* cubic BaZrO3 (Pm-3m), scandium-for-zirconium substitution, 1 out of 8: DFT-PBEsol (remark: doubtful) total magnetization of the cell 0.004 μB, maximum atom-resolved spin moment 0.000 μB
* TiO2 (Pnma), niobium-for-titanium substitution, 1 out of 8: WC (remark: doubtful) total magnetization of the cell 0.101 μB, maximum atom-resolved spin moment 0.019 μB
* rock-salt AgBr, neutral silver-site vacancy, 32-atom supercell: DFT-PBE (remark: doubtful) total magnetization of the cell 0.168 μB, maximum atom-resolved spin moment 0.016 μB
* Al2O3 (R-3), tin-for-aluminum substitution (site 1 of 3), 1 out of 16: DFT-PBE total magnetization of the cell 0.926 μB, maximum atom-resolved spin moment 0.310 μB
* ordered W0.75Mo0.25Se2 (Pmm2), chlorine-for-selenium substitution (site 3 of 4), 1 out of 16: PBE+D3(BJ) (remark: doubtful) total magnetization of the cell 0.184 μB, maximum atom-resolved spin moment 0.035 μB
* beta-MgCl2 (P-3m1), gold-for-magnesium substitution, 1 out of 9: DFT (LDA) total magnetization of the cell 0.997 μB, maximum atom-resolved spin moment 0.403 μB
* GeCrTe3, Ga substituting for Cr in a sheet, 1 in 6: rSCAN total magnetization of the cell 15 μB, maximum atom-resolved spin moment 3.242 μB
* ordered Al0.25Ga0.75N (P3m1), neutral nitrogen-site vacancy (site 3 of 4), 32-atom supercell: PBEsol0 (remark: doubtful) total magnetization of the cell 0.500 μB, maximum atom-resolved spin moment 0.026 μB
* ordered Ga0.5Al1.5NP (Pm), neutral phosphorus-site vacancy (next to 4 Al), 32-atom supercell: DFT-PBE (remark: doubtful) total magnetization of the cell 0.332 μB, maximum atom-resolved spin moment 0.020 μB
* GaInSb2 (P3m1), neutral Sb-on-In antisite, 36-atom cell: PBE+D3(BJ) (remark: doubtful) total magnetization of the cell 0.247 μB, maximum atom-resolved spin moment 0.065 μB
* LiMnNbO4 (P4322), neutral Li-on-Mn antisite, 28-atom cell: DFT-PBE total magnetization of the cell 14 μB, maximum atom-resolved spin moment 4.357 μB
* ordered InTe0.5Se0.25S0.25 (P3m1), bismuth-for-tellurium substitution (site 1 of 2), 1 in every 8, with -1% equibiaxial strain parallel to (0001) in the ordered crystal's frame: PBE+D3(BJ) (remark: doubtful: the moment doesn't fit the electron count, so bands are partly filled on this k-mesh) total magnetization of the cell 0.556 μB, maximum atom-resolved spin moment 0.152 μB